DFT results

transition-state theory on r²SCAN+rVV10 (no better than guessing on published processes) gives the initial uptake of bis(tert-butylimido)bis(dimethylamido)molybdenum after the inhibitor trimethoxy(propyl)silane (100 Pa; a full layer wherever it stays) on bare TiN(100) vs. amorphous SiO₂ (4.1 OH nm⁻²) (10 Pa precursor partial pressure) (remark: this method missed its lab check on sticking probabilities; first steps on ideal surfaces, not a film's selectivity; one patch of a glass that a learned potential made; the limits are for a further step that takes 1 s or no time; the slab has a lower form; this approach missed its lab check on selectivity; uptake on SiO2 may be too high; uptake on TiN(100) may be too high) a lower limit of log10(uptake rate on TiN(100) / uptake rate on SiO₂) at 150 °C of -27.8 and an upper end of the estimated range of log10 of the TiN(100)-to-SiO₂ uptake rate ratio at 150 °C of -24.6.